Li2PtF6 (P42/mnm), (001) surface, 13.7 Å film | PET-MAD-S 1.6 (machine-learned potential) | surface energy γ 0.42 J m⁻²
NaLiAl2O4(0 1 0) surface (C2/m), t_film = 7.1 Å | PBE (remark: doubtful: it includes the strain energy of another functional's geometry) | surface energy γ 1.63 J m⁻²
AlH3 (Pnnm), (010) surface, 11.0 Å film | PET-OMAD-S (machine-learned potential) | surface energy γ 0.50 J m⁻²
Zr3NbC4 (R-3m), (11-20) surface, 4.9 Å film | PBE | surface energy γ 3.24 J m⁻²
ordered Mg0.6Zn0.4O(0 0 1) surface (Immm), t_film = 22.7 Å | rigid-ion Morse (force field) | surface energy γ 1.96 J m⁻²
TiPdSi2(0 1 0) surface (P2_1/m), t_film = 5.3 Å | PBE | surface energy γ 1.35 J m⁻²
NiAgCu2Al2 (P4mm), (110) surface, 4.3 Å film | PBE | surface energy γ 1.14 J m⁻²
ScTaC2(11-20) surface (R-3m), t_film = 9.5 Å | PBEsol | surface energy γ 3.40 J m⁻²